Compound, Space group, Case, Theory, Result, experiment
copper(I) azide, I4_1/amd, -, HSE06, "calculated smallest direct band-gap energy Eg,dir 2.04 eV; calculated Eg^SOC 2.03 eV", CuN3 (I41/a): band gap = 4.17 eV
CaLa2MgNi, P4/mmm, -, r2SCAN, CIE L* 81; CIELAB red-green coordinate a* -4; b* 9; C*ab 10, -
Rb3Tl3CdBr8, R-3m, -, r2SCAN+rVV10, closest Cd–Br contact distance 2.82 angstrom; closest Tl–Br contact distance 3.30 angstrom; closest Rb–Br contact distance 3.36 angstrom, -
YMn4Se8, R-3m, -, r2SCAN, principal EFG component Vzz at the Y site -3.99 ×10²¹ V/m²; Y-site field-gradient asymmetry parameter 0.00, -
La2CoNi3As4, P-4m2, -, r2SCAN, C11 195 GPa; C12 74.1 GPa; C13 86.7 GPa; C33 198 GPa; C44 82.1 GPa; C66 57.5 GPa, -
Pd3CuZn, Cmcm, -, r2SCAN, spectral reflectance R(λ) at 450 nm 55 %; spectral reflectance R(λ) at 550 nm 58 %; spectral reflectance R(λ) at 633 nm 62 %; spectral reflectance R(λ) at 650 nm 62 %, -
Mn2VSe4, C2/m, -, HSE06, calculated band-gap energy 0.00 eV, -
Sc3IrIn3Sn2, P-62m, 119Sn Mössbauer parameters, r2SCAN, isomer shift (IS) at the Sn site relative to CaSnO3 or SnO2 1.74 mm/s; nuclear quadrupole splitting of Sn 0.89 mm/s; principal EFG component Vzz at the Sn site -10.7 ×10²¹ V/m²; Sn-site field-gradient asymmetry parameter 0.00, -
CaVP2O7, P2_1/c, -, r2SCAN+U, V quadrupolar coupling constant CQ (absolute value) 1.16 MHz; highest nuclear quadrupole resonance frequency of vanadium 0.234 MHz, -
Cs3Np3SnSe8, R-3m, -, r2SCAN+rVV10, average Bader volume per Cs atom 38.6 Å3; average Bader volume per Np atom 21.9 Å3; average Bader volume per Sn atom 20.6 Å3; average Bader volume per Se atom 37.5 Å3, -
RbAgCuF6, C2, -, r2SCAN shifted to the HSE06 gap, "calculated onset energy in excess of the band gap Eg 0.10 eV; E_onset (direct absorption, α = 10/μm) 2.65 eV; direct contribution to the absorption coefficient at 589 nm 0.00 per μm; η_max of an ideal 0.5 μm thick solar cell (direct transitions only) 6.9 %", -
Sr2CoIrO6, P-1, -, r2SCAN+U, electron effective mass m* 2.00 m0, -